DFT results

OH on pristine TiN(111) with an outermost Ti layer (molecular adsorbate, areal density 1.08 nm⁻²) was studied in vdW-DF2 (remark: at best metastable, as a reacted form is lower in r2SCAN+rVV10), where its shortest bond from adsorbate O to surface Ti equals 2.18 Å. W(CO)6 adsorbed on bare C54-TiSi2(001) (coverage 0.64 per nm², intact) was studied in optB88-vdW (remark: the thin slab distorts; the surface is metastable, as it has a lower form; at best metastable, as a reacted form is lower in r2SCAN+rVV10), where its shortest bond from adsorbate O to surface Ti equals 1.90 Å.